{"formula": "Al4CuPdSc2", "sg": "#38", "xc": "r2SCAN+rVV10", "enthalpy of formation [eV/atom]": -0.7}
{"formula": "Ba2CuZnO4", "sg": "P4/mmm", "case": "neutral O vacancy (5-fold site), 32-atom cell, from the pure elements", "xc": "r2SCAN+D3(BJ)", "E_f [eV]": 3.7}
{"formula": "AlNiRuTi", "sg": "#216", "case": "neutral Ni-site vacancy, 32-atom host supercell", "xc": "DFT-PBEsol", "mean density of states in a window of roughly ±0.4 eV centred on EF [states/eV per atom]": 0.582}
{"formula": "ZrNb3C3", "sg": "R3m", "case": "(11-20) surface, 4.7 Å film", "xc": "r2SCAN+SOC", "remark": "doubtful: it includes the strain energy of another functional's geometry", "E_surf [J/m^2]": 2.9}
{"formula": "As4Ga5N", "sg": "#44", "case": "(100) slab, 7.7 Å thick layer", "xc": "PET-OMAD-S (machine-learned potential)", "E_surf [J/m^2]": 0.5}
{"formula": "CsNa2F3", "sg": "Immm", "case": "O substituting for F (6-fold site), 1 in 15", "xc": "DFT-r2SCAN", "substitution energy [eV]": 4.1}
{"formula": "LaPd4Sn2", "sg": "#136", "xc": "DFT-HSE06", "calculated E_gap [eV]": 0.0}
{"formula": "CrN3TiZr", "sg": "#107", "xc": "HSE12", "calculated E_gap [eV]": 0.0}